First-principles data

Q: What does optPBE-vdW give for neutral Rh_Ir in Ir1 Rh3 (space group Pmmm) (iridium-rich, 32 atoms/cell) (remark: doubtful: it includes the strain energy of another functional's geometry)?
A: The ΔEf is 0.01 eV.